Computed values

Within PET-OMat-S (machine-learned potential), IrCuAl₂ (space group P4/mmm) is found to have a V/N of 13.5 Å³/atom.

ordered TiNb₀.₅Ta₀.₅N₂ (space group Cmmm) was studied in PET-MAD-S 1.6 (machine-learned potential) (remark: without LO-TO splitting), where its maximum zone-center phonon frequency (no LO-TO splitting) equals 604 cm⁻¹.

K3Sb (space group P63/mmc) was studied in DFT (LDA), where its CBM effective mass equals 0.12 m0.

CuAu-ordered Ga₀.₅Al₀.₅As (under uniaxial strain of -1.2% in the [001] direction) was studied in DFT-PBEsol, where its C33 equals 106.1 GPa, its C44 equals 53.36 GPa, its energy relative to the unstrained structure equals 0.766 meV/atom, its applied uniaxial stress (σ > 0 for tension) equals -0.877 GPa, its polycrystalline Poisson's ratio ν (Hill average) equals 0.260 and its isotropic aggregate V_P equals 5.302 km/s.

BeZnS₂ (space group P4̄m2) was studied in DFT-PBEsol, where its calculated direct band gap equals 3.058 eV.

ordered Sc₀.₅Al₀.₅N (space group P4/mmm) (under uniaxial strain of +2.4% in the [110] direction) was studied in WC, where its CBM effective mass equals 0.23 m0.

AlBP₂ (space group P3m1) was studied in PBEsol on HSE06 bands+SOC, where its basal-plane μ_p at 300 K equals 332.7 cm²/Vs, its hole drift mobility μ_p (∥ c, T = 300 K) equals 151.2 cm²/Vs, its 300 K average hole mobility in the plane of the applied strain equals 242.0 cm²/Vs and its mobility of holes along the normal to the strained plane at T = 300 K equals 332.7 cm²/Vs.

ordered Cs₀.₅K₀.₅F (space group P4/mmm) was studied in PBE+D3(BJ) (remark: doubtful: the cell and its end members may not have kept one structure), where its E_mix (ref. CsF and KF, both Fm3̄m) equals 61.43 meV/atom.